First-principles data

BaV(BO3)2 (space group No. 148) was studied in r²SCAN+U, where its bandgap pressure coefficient α_P equals -4.0 meV/GPa, its calculated band gap volume deformation potential equals 0.34 eV, its calculated direct band gap deformation potential ∂E_g,dir/∂ln V equals 0.13 eV, its log-log slope of magnetic moment versus volume equals 0.25 and its bulk modulus of elasticity equals 85.4 GPa.
Within r2SCAN, Ti2GaC (space group No. 160) is found to have a second-order elastic constant C11 of 322 GPa, a second-order elastic constant C12 of 74.1 GPa, a second-order elastic constant C13 of 63.2 GPa, a second-order elastic constant C33 of 292 GPa, a second-order elastic constant C44 of 98.6 GPa and a second-order elastic constant C14 of -1.8 GPa.
Na3Sc2PaTe6 (space group C2/m) was studied in r²SCAN+rVV10, where its Sc-projected spin moment magnitude from a calculation with spin-orbit coupling equals 0.18 Bohr magnetons, its Pa-projected spin moment magnitude from a calculation with spin-orbit coupling equals 1.12 Bohr magnetons and its total m_s (with SOC) equals 1.82 μB per formula unit.
Sr3Pd3Cu2 (space group No. 63) was studied in r2SCAN, where its heat of formation equals -0.39 eV/atom.